Relaxed structures from a DFT study of Cr on Si's site at the Lomer edge dislocation in Si (Fd-3m)

They can include metastable forms and reference structures, such as a clean host or a free molecule. Learned potentials proposed many of the starting structures, and made any amorphous part.

The defect in the dipole's cell (CrSi559, charge -2, net moment 3.9 μB), relaxed in r2SCAN:
560
Lattice="19.118 -19.3038 -1.9265 19.1181 19.3038 1.9234 0 0 15.3992" pbc="T T T"
Si 26.509 -0.538 -0.052
Si 19.204 -17.246 -0.001
Si 21.221 -15.862 -0.002
Si 17.391 -15.842 -0.002
Si 15.893 -11.686 -0.003
Si 19.634 -11.735 -0.003
Si 23.478 -11.722 -0.004
Si 12.126 -11.563 -0.002
Si 25.456 -10.352 -0.005
Si 10.195 -10.297 -0.001
Si 14.049 -10.298 -0.001
Si 17.783 -10.321 -0.003
Si 21.558 -10.338 -0.005
Si 8.28 -6.474 0
Si 12.121 -6.473 0
Si 15.833 -6.309 -0.001
Si 19.54 -6.19 -0.004
Si 23.419 -6.138 -0.012
Si 31.304 -6.058 0.017
Si 27.372 -5.99 -0.02
Si 10.2 -5.238 0
Si 6.498 -5.023 0
Si 13.903 -5.022 -0.001
Si 17.584 -4.812 -0.003
Si 21.401 -4.794 -0.009
Si 25.299 -4.679 -0.045
Si 33.361 -4.746 0
Si 29.387 -4.579 -0.026
Si 9.008 -1.242 -0.001
Si 11.39 -1.24 0.001
Si 5.419 -0.762 0.001
Si 14.975 -0.762 -0.001
Si 1.551 -0.706 0.001
Si 18.828 -0.707 -0.001
Si 22.678 -0.654 -0.003
Si 35.917 -0.665 -0.002
Si 31.98 -0.555 -0.013
Si 18.853 -18.59 1.924
Si 17.582 -14.485 1.923
Si 21.401 -14.49 1.923
Si 19.534 -13.104 1.922
Si 23.402 -13.126 1.921
Si 15.82 -13.001 1.921
Si 10.198 -9.016 1.925
Si 14.053 -9.014 1.925
Si 17.787 -8.984 1.923
Si 21.563 -8.944 1.918
Si 25.46 -8.912 1.917
Si 29.314 -8.911 1.92
Si 8.267 -7.75 1.925
Si 12.129 -7.749 1.924
Si 15.896 -7.624 1.924
Si 19.633 -7.56 1.92
Si 23.48 -7.55 1.912
Si 27.385 -7.451 1.905
Si 10.2 -3.99 1.925
Si 6.589 -3.72 1.925
Si 13.811 -3.719 1.924
Si 17.392 -3.456 1.922
Si 21.213 -3.429 1.919
Si 25.157 -3.333 1.913
Si 33.47 -3.341 1.921
Si 29.312 -3.107 1.894
Si 8.51 -2.476 1.925
Si 11.888 -2.475 1.925
Si 4.992 -2.097 1.925
Si 15.409 -2.096 1.923
Si 19.2 -2.05 1.922
Si 23.051 -2.013 1.916
Si 35.576 -2.019 1.922
Si 27.035 -1.873 1.881
Si 31.571 -1.896 1.916
Si 7.945 1.901 1.925
Si 12.444 1.901 1.925
Si 3.945 2.027 1.925
Si 16.435 2.03 1.926
Si 20.285 2.063 1.927
Si 24.06 2.122 1.937
Si 34.523 2.097 1.92
Si 27.612 2.454 1.904
Si 30.986 2.451 1.905
Si 10.197 3.118 1.925
Si 6.05 3.349 1.924
Si 14.338 3.349 1.927
Si 18.277 3.442 1.927
Si 22.088 3.478 1.933
Si 25.692 3.71 1.92
Si 32.908 3.704 1.916
Si 29.301 3.972 1.913
Si 8.261 7.496 1.924
Si 12.129 7.492 1.925
Si 16.034 7.572 1.927
Si 19.873 7.567 1.926
Si 23.612 7.62 1.924
Si 27.381 7.741 1.922
Si 10.198 8.94 1.924
Si 14.061 8.937 1.927
Si 17.953 8.96 1.926
Si 21.723 8.983 1.924
Si 25.457 9.006 1.924
Si 23.689 12.992 1.924
Si 16.127 13.134 1.929
Si 19.988 13.107 1.926
Si 18.128 14.497 1.925
Si 21.939 14.488 1.924
Si 19.203 -17.246 3.848
Si 21.22 -15.861 3.848
Si 17.391 -15.842 3.848
Si 15.892 -11.688 3.848
Si 19.634 -11.735 3.846
Si 23.478 -11.722 3.845
Si 12.124 -11.569 3.849
Si 25.456 -10.351 3.843
Si 14.047 -10.302 3.849
Si 17.782 -10.323 3.847
Si 21.558 -10.337 3.844
Si 8.278 -6.473 3.85
Si 12.12 -6.472 3.849
Si 15.832 -6.309 3.848
Si 19.537 -6.194 3.846
Si 23.4 -6.16 3.844
Si 27.351 -6.021 3.842
Si 31.274 -6.029 3.844
Si 10.199 -5.238 3.849
Si 6.495 -5.023 3.85
Si 13.903 -5.022 3.849
Si 17.584 -4.813 3.846
Si 21.398 -4.8 3.844
Si 25.287 -4.727 3.84
Si 33.339 -4.737 3.847
Si 29.312 -4.556 3.835
Si 9.009 -1.241 3.849
Si 14.982 -0.763 3.848
Si 18.844 -0.71 3.848
Si 22.711 -0.671 3.845
Si 35.907 -0.665 3.847
Si 26.653 -0.552 3.835
Si 31.961 -0.548 3.844
Si 7.551 0.549 3.85
Si 12.847 0.552 3.85
Si 3.609 0.672 3.85
Si 16.784 0.679 3.85
Si 20.649 0.716 3.848
Si 24.515 0.769 3.845
Si 34.096 0.765 3.846
Si 28.11 1.237 3.842
Si 30.495 1.236 3.845
Si 10.195 4.582 3.85
Si 6.176 4.749 3.849
Si 25.606 5.015 3.845
Si 33.01 5.01 3.842
Si 29.308 5.221 3.841
Si 8.236 6.048 3.849
Si 23.677 6.305 3.848
Si 27.391 6.463 3.846
Si 31.227 6.461 3.844
Si 25.462 10.29 3.849
Si 23.619 11.679 3.849
Si 22.124 15.845 3.849
Si 18.299 15.87 3.849
Si 20.315 17.253 3.849
Si 11.392 -1.24 3.85
Si 5.416 -0.762 3.85
Si 1.545 -0.706 3.85
Si 14.212 4.747 3.851
Si 18.101 4.81 3.852
Si 21.911 4.826 3.856
Si 12.155 6.047 3.851
Si 16.105 6.173 3.852
Si 19.963 6.203 3.854
Si 17.958 10.349 3.852
Si 21.728 10.318 3.85
Si 14.067 10.362 3.859
Si 16.044 11.733 3.853
Si 19.885 11.74 3.851
Si 12.153 11.809 3.858
Si 18.853 -18.59 5.773
Si 17.583 -14.485 5.773
Si 21.402 -14.489 5.772
Si 19.535 -13.103 5.772
Si 23.403 -13.125 5.772
Si 15.821 -13.001 5.776
Si 10.197 -9.016 5.774
Si 14.052 -9.014 5.773
Si 17.786 -8.985 5.773
Si 21.558 -8.95 5.771
Si 25.454 -8.919 5.772
Si 29.311 -8.913 5.772
Si 8.266 -7.749 5.774
Si 12.129 -7.749 5.774
Si 15.895 -7.624 5.773
Si 19.631 -7.561 5.771
Si 23.474 -7.56 5.771
Si 27.379 -7.465 5.772
Si 10.2 -3.99 5.774
Si 6.588 -3.72 5.774
Si 13.812 -3.719 5.774
Si 17.395 -3.457 5.771
Si 21.216 -3.432 5.771
Si 25.16 -3.338 5.771
Si 33.464 -3.34 5.773
Si 29.309 -3.107 5.772
Si 8.511 -2.476 5.774
Si 11.889 -2.476 5.775
Si 4.991 -2.097 5.775
Si 15.411 -2.096 5.773
Si 19.204 -2.052 5.773
Si 23.058 -2.019 5.772
Si 35.571 -2.019 5.772
Si 27.053 -1.89 5.772
Si 31.567 -1.893 5.772
Si 7.945 1.901 5.774
Si 12.447 1.901 5.775
Si 3.944 2.027 5.774
Si 16.44 2.028 5.774
Si 20.295 2.057 5.773
Si 24.092 2.097 5.773
Si 34.522 2.098 5.772
Si 27.616 2.469 5.772
Si 30.995 2.467 5.773
Si 10.198 3.118 5.775
Si 6.049 3.349 5.774
Si 14.341 3.348 5.776
Si 18.285 3.438 5.775
Si 22.106 3.461 5.774
Si 25.695 3.715 5.772
Si 32.917 3.714 5.772
Si 29.306 3.983 5.772
Si 8.26 7.496 5.773
Si 12.127 7.493 5.775
Si 16.035 7.57 5.779
Si 19.871 7.571 5.775
Si 23.615 7.618 5.773
Si 27.383 7.737 5.773
Si 10.194 8.941 5.773
Si 14.062 8.933 5.781
Si 17.951 8.961 5.777
Si 21.726 8.981 5.774
Si 25.46 9.004 5.773
Si 29.314 9.005 5.773
Si 23.685 12.994 5.773
Si 16.113 13.14 5.775
Si 19.979 13.11 5.774
Si 18.116 14.499 5.774
Si 21.932 14.488 5.774
Si 19.204 -17.245 7.698
Si 21.221 -15.861 7.697
Si 17.391 -15.841 7.697
Si 15.893 -11.686 7.7
Si 19.634 -11.735 7.698
Si 23.478 -11.722 7.698
Si 12.126 -11.564 7.699
Si 25.456 -10.351 7.7
Si 10.195 -10.297 7.699
Si 14.049 -10.298 7.698
Si 17.783 -10.321 7.699
Si 21.558 -10.338 7.699
Si 8.278 -6.473 7.699
Si 12.12 -6.472 7.698
Si 15.832 -6.309 7.698
Si 19.537 -6.194 7.696
Si 23.4 -6.16 7.697
Si 27.351 -6.021 7.702
Si 31.274 -6.029 7.701
Si 10.199 -5.238 7.699
Si 6.495 -5.023 7.699
Si 13.903 -5.022 7.699
Si 17.584 -4.814 7.697
Si 21.398 -4.8 7.698
Si 25.287 -4.727 7.702
Si 33.339 -4.737 7.699
Si 29.312 -4.556 7.71
Si 9.009 -1.241 7.699
Si 11.392 -1.24 7.7
Si 5.416 -0.762 7.7
Si 14.982 -0.763 7.697
Si 1.545 -0.706 7.699
Si 18.844 -0.71 7.697
Si 22.711 -0.671 7.697
Si 35.907 -0.665 7.697
Si 26.654 -0.552 7.708
Si 31.961 -0.548 7.701
Si 7.551 0.549 7.699
Si 12.846 0.552 7.7
Si 3.609 0.672 7.699
Si 16.784 0.679 7.7
Si 20.649 0.716 7.698
Si 24.515 0.769 7.701
Si 34.096 0.765 7.697
Si 28.11 1.237 7.702
Si 30.495 1.236 7.701
Si 10.194 4.582 7.699
Si 6.175 4.749 7.698
Si 14.211 4.746 7.7
Si 18.104 4.807 7.698
Si 21.911 4.825 7.691
Si 25.607 5.014 7.7
Si 33.011 5.01 7.702
Si 29.308 5.22 7.704
Si 8.235 6.049 7.699
Si 12.154 6.047 7.7
Si 16.108 6.167 7.7
Si 19.964 6.202 7.695
Si 23.678 6.304 7.698
Si 27.391 6.463 7.699
Si 31.228 6.46 7.7
Si 21.726 10.319 7.698
Si 25.46 10.291 7.697
Si 14.055 10.376 7.7
Si 17.953 10.352 7.7
Si 16.037 11.739 7.7
Si 19.881 11.741 7.699
Si 23.617 11.679 7.697
Si 12.131 11.833 7.699
Si 22.122 15.845 7.699
Si 18.295 15.87 7.699
Si 20.313 17.253 7.698
Si 18.858 -18.591 9.622
Si 17.582 -14.485 9.623
Si 21.401 -14.49 9.623
Si 19.534 -13.104 9.623
Si 23.402 -13.127 9.622
Si 15.82 -13.001 9.625
Si 10.198 -9.015 9.624
Si 14.053 -9.012 9.623
Si 17.788 -8.983 9.623
Si 21.563 -8.944 9.624
Si 25.46 -8.912 9.626
Si 29.314 -8.911 9.625
Si 8.266 -7.75 9.624
Si 12.129 -7.749 9.623
Si 15.897 -7.623 9.623
Si 19.633 -7.56 9.623
Si 23.48 -7.55 9.63
Si 27.385 -7.451 9.639
Si 10.2 -3.991 9.624
Si 6.589 -3.721 9.624
Si 13.811 -3.719 9.623
Si 17.392 -3.457 9.621
Si 21.213 -3.429 9.622
Si 25.156 -3.333 9.628
Si 33.47 -3.341 9.625
Si 8.51 -2.476 9.623
Si 11.888 -2.475 9.625
Si 4.992 -2.097 9.624
Si 15.409 -2.096 9.623
Si 19.2 -2.05 9.624
Si 23.051 -2.013 9.627
Si 35.576 -2.019 9.622
Si 31.571 -1.896 9.628
Si 7.945 1.901 9.624
Si 12.444 1.901 9.624
Si 3.944 2.027 9.624
Si 16.434 2.03 9.623
Si 20.285 2.062 9.62
Si 24.059 2.122 9.608
Si 34.523 2.098 9.623
Si 27.612 2.454 9.639
Si 30.986 2.451 9.641
Si 10.197 3.118 9.624
Si 6.05 3.349 9.623
Si 14.338 3.349 9.625
Si 18.278 3.44 9.624
Si 22.087 3.478 9.615
Si 25.693 3.709 9.625
Si 32.908 3.704 9.628
Si 29.301 3.972 9.632
Si 8.259 7.496 9.624
Si 12.127 7.493 9.624
Si 16.035 7.569 9.621
Si 19.873 7.566 9.622
Si 23.612 7.62 9.622
Si 27.381 7.741 9.623
Si 10.194 8.941 9.626
Si 14.062 8.933 9.619
Si 17.953 8.958 9.622
Si 21.723 8.982 9.622
Si 25.458 9.005 9.622
Si 23.685 12.993 9.622
Si 16.113 13.14 9.624
Si 19.98 13.109 9.623
Si 18.116 14.499 9.624
Si 21.933 14.488 9.623
Si 29.312 -3.107 9.65
Si 27.035 -1.873 9.663
Si 19.203 -17.246 11.548
Si 21.22 -15.862 11.547
Si 17.389 -15.843 11.548
Si 15.894 -11.685 11.548
Si 19.634 -11.735 11.547
Si 23.478 -11.722 11.547
Si 12.126 -11.563 11.548
Si 25.456 -10.352 11.549
Si 10.194 -10.297 11.549
Si 14.049 -10.298 11.548
Si 17.783 -10.321 11.548
Si 21.558 -10.338 11.547
Si 8.28 -6.474 11.549
Si 12.121 -6.472 11.548
Si 15.833 -6.308 11.548
Si 19.54 -6.19 11.546
Si 31.304 -6.057 11.529
Si 10.2 -5.238 11.549
Si 6.498 -5.023 11.549
Si 13.903 -5.021 11.548
Si 17.584 -4.812 11.547
Si 33.361 -4.746 11.546
Si 9.008 -1.242 11.548
Si 11.39 -1.24 11.549
Si 5.419 -0.762 11.549
Si 14.975 -0.762 11.547
Si 1.551 -0.706 11.549
Si 18.828 -0.707 11.546
Si 22.678 -0.655 11.546
Si 35.917 -0.666 11.547
Si 7.552 0.549 11.549
Si 12.842 0.553 11.549
Si 3.612 0.672 11.549
Si 16.774 0.681 11.549
Si 20.629 0.722 11.545
Si 24.463 0.805 11.527
Si 34.102 0.762 11.546
Si 10.194 4.582 11.549
Si 6.176 4.749 11.549
Si 14.211 4.747 11.55
Si 18.1 4.81 11.548
Si 21.909 4.825 11.546
Si 25.601 5.017 11.548
Si 29.308 5.229 11.549
Si 8.236 6.048 11.549
Si 12.155 6.047 11.55
Si 16.104 6.173 11.549
Si 19.962 6.203 11.548
Si 23.674 6.307 11.547
Si 27.387 6.464 11.547
Si 31.229 6.464 11.547
Si 17.959 10.347 11.547
Si 21.728 10.318 11.547
Si 25.461 10.29 11.547
Si 14.067 10.362 11.541
Si 16.045 11.732 11.546
Si 19.884 11.74 11.547
Si 23.618 11.679 11.547
Si 12.152 11.81 11.541
Si 22.124 15.845 11.548
Si 18.299 15.87 11.549
Si 20.316 17.253 11.548
Si 23.419 -6.138 11.553
Si 27.372 -5.99 11.564
Si 21.401 -4.794 11.551
Si 25.298 -4.679 11.587
Si 29.387 -4.578 11.571
Si 31.979 -0.555 11.558
Si 26.507 -0.538 11.594
Si 28.072 1.191 11.567
Si 30.469 1.201 11.559
Si 33.01 5.011 11.55
Si 18.858 -18.591 13.474
Si 17.582 -14.485 13.472
Si 21.401 -14.49 13.472
Si 19.534 -13.104 13.472
Si 23.402 -13.127 13.471
Si 15.82 -13.001 13.472
Si 10.198 -9.015 13.474
Si 14.053 -9.012 13.473
Si 17.788 -8.982 13.472
Si 21.563 -8.943 13.471
Si 25.459 -8.913 13.471
Si 29.317 -8.911 13.472
Si 8.266 -7.749 13.474
Si 12.129 -7.748 13.473
Si 15.897 -7.622 13.473
Si 19.633 -7.559 13.471
Si 23.479 -7.55 13.471
Si 27.386 -7.458 13.472
Si 10.2 -3.992 13.474
Si 6.593 -3.722 13.474
Si 13.807 -3.72 13.474
Si 17.379 -3.456 13.471
Si 21.186 -3.419 13.47
Si 33.556 -3.354 13.473
Si 25.145 -3.187 13.47
Si 29.525 -3.121 13.473
Si 8.512 -2.476 13.474
Si 11.886 -2.475 13.475
Si 5 -2.096 13.475
Si 15.4 -2.095 13.473
Si 19.18 -2.048 13.472
Si 23.012 -2.002 13.471
Si 35.623 -2.026 13.472
Cr 27.243 -1.917 13.47
Si 31.683 -1.942 13.472
Si 7.945 1.901 13.474
Si 12.443 1.902 13.474
Si 3.944 2.027 13.474
Si 16.433 2.031 13.474
Si 20.282 2.064 13.473
Si 24.061 2.116 13.472
Si 34.521 2.097 13.471
Si 27.609 2.469 13.471
Si 30.978 2.452 13.472
Si 10.197 3.119 13.474
Si 6.05 3.349 13.473
Si 14.337 3.349 13.476
Si 18.276 3.442 13.475
Si 22.089 3.475 13.473
Si 25.685 3.714 13.472
Si 32.904 3.701 13.472
Si 29.3 3.98 13.472
Si 8.261 7.496 13.474
Si 12.128 7.492 13.475
Si 16.033 7.572 13.474
Si 19.872 7.568 13.474
Si 23.611 7.62 13.472
Si 27.38 7.741 13.472
Si 10.197 8.94 13.475
Si 14.06 8.937 13.474
Si 17.952 8.96 13.474
Si 21.723 8.983 13.473
Si 25.457 9.006 13.473
Si 23.689 12.992 13.472
Si 16.128 13.133 13.47
Si 19.987 13.107 13.472
Si 18.127 14.497 13.473
Si 21.938 14.487 13.473
Si 7.553 0.549 15.399
Si 12.842 0.553 15.4
Si 3.612 0.672 15.4
Si 16.774 0.681 15.4
Si 20.628 0.723 15.401
Si 24.464 0.805 15.416
Si 34.102 0.762 15.397
Si 28.072 1.191 15.376
Si 30.469 1.201 15.385
Si 10.195 4.582 15.399
Si 6.176 4.749 15.398
Si 14.211 4.747 15.4
Si 18.1 4.811 15.4
Si 21.909 4.825 15.4
Si 25.601 5.017 15.396
Si 33.01 5.011 15.393
Si 29.308 5.229 15.395
Si 8.236 6.048 15.399
Si 12.155 6.047 15.4
Si 16.105 6.173 15.401
Si 19.963 6.203 15.4
Si 23.674 6.307 15.398
Si 27.387 6.465 15.397
Si 31.229 6.464 15.397
Si 17.958 10.349 15.4
Si 21.727 10.319 15.398
Si 25.461 10.291 15.398
Si 14.063 10.369 15.4
Si 16.044 11.736 15.4
Si 19.884 11.741 15.399
Si 23.618 11.68 15.398
Si 12.147 11.823 15.399
Si 22.138 15.844 15.398
Si 18.334 15.866 15.399
Si 20.335 17.252 15.398
